DFT results

## Na2DyTmS4 (space group P2/m)
r²SCAN shifted to the HSE06 gap results
refractive index at 589 nm (perpendicular to the ab plane): 2.22
refractive index at 589 nm (along b): 2.36
refractive index at 589 nm (along a): 2.36

## InSbSe (space group Cm)
r²SCAN+rVV10 shifted to the HSE06 gap results
refractive index at 589 nm (at 5° from c): 3.20
refractive index at 589 nm (along b): 3.49
refractive index at 589 nm (nearly perpendicular to the bc plane): 3.62

## tetragonal NaAgBi$_2$S$_4$ (space group I-4m2, tetragonal)
r²SCAN shifted to the HSE06 gap results
refractive index at 589 nm (across c): 4.46
refractive index at 589 nm (along c): 3.75

## trigonal WMoTeSe$_3$ (space group P3m1, trigonal)
r²SCAN shifted to the HSE06 gap with spin–orbit coupling results
refractive index at 589 nm (across c): 4.67
refractive index at 589 nm (along c): 3.53

## monoclinic CaSbS$_2$Br (space group C2/m, monoclinic)
r²SCAN+rVV10 shifted to the HSE06 gap results
refractive index at 589 nm (at 39° from c): 2.43
refractive index at 589 nm (at 40° from a): 2.76
refractive index at 589 nm (along b): 2.93

## GeRuSe (space group Pmn21)
r²SCAN shifted to the HSE06 gap results
refractive index at 589 nm (along a): 4.85
refractive index at 589 nm (along b): 5.03
refractive index at 589 nm (along c): 5.62

## monoclinic KFeCr$_2$O$_7$(O$_2$) (space group P2$_1$/m, monoclinic)
r²SCAN+U shifted to the HSE06 gap results
refractive index at 589 nm (at 22° from a): 2.24
refractive index at 589 nm (along b): 2.36
refractive index at 589 nm (at 19° from c): 3.10

## K2Er2HfSe6 (space group C2/m)
r²SCAN+rVV10 shifted to the HSE06 gap results
refractive index at 589 nm (perpendicular to the ab plane): 2.36
refractive index at 589 nm (along a): 2.66
refractive index at 589 nm (along b): 2.68

## brownmillerite Ca$_2$MnFeO$_5$
r²SCAN+U shifted to the HSE06 gap results
refractive index at 589 nm (along a): 2.09
refractive index at 589 nm (along b): 2.11
refractive index at 589 nm (along c): 2.10

## monoclinic Li$_2$In$_2$TeSe$_3$ (space group C2, monoclinic)
r²SCAN+rVV10 shifted to the HSE06 gap results
refractive index at 589 nm (along c): 2.61
refractive index at 589 nm (along b): 2.63
refractive index at 589 nm (perpendicular to the bc plane): 2.64

## monoclinic Ac$_2$O$_2$(O$_2$) (space group C2/m, monoclinic)
r²SCAN shifted to the HSE06 gap results
refractive index at 589 nm (at 49° from c): 1.90
refractive index at 589 nm (along b): 1.91
refractive index at 589 nm (at 41° from a): 1.99

## Na2S5 (space group Pnma)
r²SCAN shifted to the HSE06 gap results
refractive index at 589 nm (along a): 2.00
refractive index at 589 nm (along b): 2.34
refractive index at 589 nm (along c): 2.24

## monoclinic C$_{13}$H$_{17}$FO$_3$S (space group P2$_1$, monoclinic)
r²SCAN+rVV10 shifted to the HSE06 gap results
refractive index at 589 nm (nearly perpendicular to the bc plane): 1.60
refractive index at 589 nm (along b): 1.71
refractive index at 589 nm (at 3° from c): 1.77

## tetragonal Ba$_2$In$_2$O$_5$ (space group P4/mmm, tetragonal)
r²SCAN shifted to the HSE06 gap results
refractive index at 589 nm (across c): 2.20
refractive index at 589 nm (along c): 2.06

## monoclinic K$_3$Ce$_2$HoS$_6$ (space group C2/m, monoclinic)
r²SCAN+rVV10 shifted to the HSE06 gap results
refractive index at 589 nm (perpendicular to the ab plane): 1.99
refractive index at 589 nm (along a): 2.10
refractive index at 589 nm (along b): 2.10

## monoclinic Li$_4$CrPaO$_6$ (space group C2, monoclinic)
r²SCAN+U shifted to the HSE06 gap results
refractive index at 589 nm (nearly perpendicular to the ab plane): 1.88
refractive index at 589 nm (at 7° from b): 1.99
refractive index at 589 nm (at 8° from a): 2.00